According to DFT (r2SCAN), an O atom (bonded to 1 In, 2 Ga and 1 Zn; 3.53 Å from the defect) at an O vacancy holding one H (charge -1; as H on metal; the missing O was bonded to 3 In and 1 Ga; nearest metals In at 1.6 Å, In at 1.8 Å, In at 2.2 Å, Zn at 3.5 Å and Ga at 3.6 Å) in amorphous InGaZnO4 (remark: not checked against measurements; a learned potential made the glass; metals trap two of the electrons, and in HSE06 such forms are almost never as stable as charge +1; without the cell's charged background, about 0.2 eV higher per unit of positive charge; with the core hole its sign may differ) has an O 1s binding energy shift in the initial-state approximation, relative to the O mean in the pristine film of -0.04 eV and a defect-induced initial-state shift in the O 1s binding energy of the same atom of 0.16 eV.